DFT results

r²SCAN predicts that Pb3O4 (Pbam) (uniaxial strain ∥ [100]: +0.5%) has an average electron effective mass of 0.54 m₀.
r²SCAN+rVV10 predicts that α-tetrathiafulvalene (C6H4S4) (P21/c) (remark: doubtful) has an average electron effective mass of 1.30 m₀.
GGA-PBEsol gives Ba2MnP2O8 (C2/m) (+1.6% biaxial strain in the (001) plane, other dimensions held) an average electron effective mass of 1.87 m₀.
r²SCAN predicts that TlICl6 (R-3m) has an average electron effective mass of 0.61 m₀.
r²SCAN predicts that thoreaulite (Ta2SnO6) (biaxially strained by -4.5% in the (010) plane) has an average electron effective mass of 1.64 m₀.
GGA-PBEsol gives Ba2CN2Cl2 (C2/m) (with the lattice vectors of Eu2CN2Cl2) (remark: doubtful) an average electron effective mass of 1.72 m₀.
DFT-LDA predicts that TeAsBr (C2/m) (on the lattice of TeAsI) has an average electron effective mass of 0.27 m₀.
LDA (VWN) gives 3R-MoSe2 an average electron effective mass of 0.56 m₀. Experiment gives MoSe2 (P63/mmc) an electron mass of 0.8 m_e (monolayer).
DFT-LDA gives MgGeF6 (P-31c) an average electron effective mass of 0.61 m₀.
GGA-PBEsol predicts that BaSiAs2O8 (C2/m) has an average electron effective mass of 0.48 m₀.
r²SCAN predicts that CaRhO6Br (P312) (on the lattice of SrRhO6Br) (remark: doubtful: two programs disagree under PBEsol) has an average electron effective mass of 1.82 m₀.
SG4 predicts that Li10Zn4O9 (P42/nmc) has an average electron effective mass of 0.49 m₀.
r²SCAN gives TaO2 (I4_1/a) an average electron effective mass of 1.45 m₀.
r²SCAN gives K4Cd4As2BiSb (I4mm) an average electron effective mass of 0.19 m₀.
HLE17 gives SiCl3 (R-3) (biaxially strained by -0.8% in the (0001) plane) an average electron effective mass of 2.21 m₀.
r²SCAN gives ordered AlP0.2Sb0.8 (R3m) (under biaxial strain of +1.5% in the (0001) plane, other dimensions fixed) an average electron effective mass of 0.17 m₀.